{"compound": "Mo(CO)2(NO)* → Mo(CO)(NO)* + CO* on Mo(111)", "method": "optB88-vdW//rev-vdW-DF2", "remark": "the same calculation in rev-vdW-DF2 missed its lab check; further bonds break past the saddle", "activation barrier from the adsorbed reactant [eV]": 0.05}
{"compound": "the reaction Ru(tmm)(CO)3* → Ru(CH2C(CH)CH2)(CO)3* + H* on Ru(0001) precovered with 1.9 tmm per nm²", "system": "1.59 nm² cell, tmm: trimethylenemethane", "method": "RPBE//rev-vdW-DF2", "activation barrier from the adsorbed reactant [eV]": 0.45, "energy of the transition state relative to the gas-phase reactant [eV]": 0.29, "energy of the transition state less that on the clean surface, both relative to the gas [eV]": 0.77}